formula, symmetry, system, theory, remark, result
4H-SiC, -, pair made of a native carbon interstitial and a germanium-on-silicon substitution, r²SCAN, -, transition level above valence band (+2/+1) 0.70 eV; transition level above valence band (+1/0) 1.25 eV; transition level above valence band (0/-1) 2.08 eV; transition level above valence band (-1/-2) 2.42 eV
Sb2S3, C2/m, "(100) facet, outermost layer S, subsurface Sb and 2 S, from the bulk band edges", r²SCAN+rVV10, -, ionization energy 5.66 eV
m-ZrO2, -, pair made of a strontium-on-zirconium substitution and a carbon-on-oxygen substitution, r²SCAN, -, "lowest energy found relative to the nearest pair (charge -4, 4.63 Å apart) -0.77 eV; lowest energy found relative to the nearest pair (charge -4, 4.94 Å apart) -0.90 eV"
semi-Heusler MnCuSb, -, "(110) facet, outermost layer a half layer of MnCuSb, subsurface MnCuSb", r²SCAN, -, tensile surface stress averaged over directions 0.2 N/m
Sr2Mn2O5, Pbam, "(100) facet, outermost layer a half layer of O, subsurface O and SrO, from the bulk band edges", r²SCAN+U, -, ionization energy 5.71 eV
Ge2Se3, R-3m, "(01-15) surface, ending in Se over Ge2Se", r²SCAN+rVV10, -, outer atoms move out from slab middle (Se) 0.28 Å
β-TiCu3, -, "(001) facet, outermost layer 2 Cu, subsurface Cu", r²SCAN, -, tensile surface stress averaged over directions 1.9 N/m
SrTeO3·H2O, P21/c, "(110) surface, ending in Te over H", r²SCAN+rVV10, -, surface energy 0.50 J/m2
Ba2PdP3, P21/c, "(001) facet, outermost layer Ba, subsurface 2 P", r²SCAN+rVV10, -, tensile surface stress averaged over directions 0.8 N/m
CdZnO2, Pna21, "(010) surface, ending in O over CdZn", r²SCAN, -, outer atoms move out from slab middle (O) -0.01 Å
barium tetragermanate-type BaSi4O9, P321, native barium interstitial, HSE, further charges may be stable, transition level above valence band (+2/+1) 4.73 eV; transition level below conduction band (+2/+1) 1.72 eV; transition level above valence band (+1/0) 6.12 eV; transition level below conduction band (+1/0) 0.33 eV
Ba2TiSi2O8, P4bm, Al on Si's site, r²SCAN with HSE06 band edges, -, zero phonon line (electron capture at charge 0) 4.61 eV; relaxation energy (electron capture at charge 0) 1.73 eV; mean phonon energy (electron capture at charge 0) 49 meV; classical barrier to nonradiative capture (electron capture at charge 0) 1.20 eV; emission peak if radiative (electron capture at charge 0) 2.88 eV; emission width at 300 K (electron capture at charge 0) 0.80 eV